DFT results

| Crystal | Space group | Case | Functional | Remark | Result |
|---|---|---|---|---|---|
| Ga3Al3Sb2PAs3 | Cm | (010) surface, 18.4 Å film | PBEsol+D3 | doubtful: it includes the strain energy of another functional's geometry | surface energy σ 0.85 J/m² |
| Ni2SbZr2 | - | (100) thin film, ~10 Å thick, indexed on the ordered crystal's axes, outermost Ni replaced by Cu | HSE06 | - | theoretical band gap E_g 0.00 eV |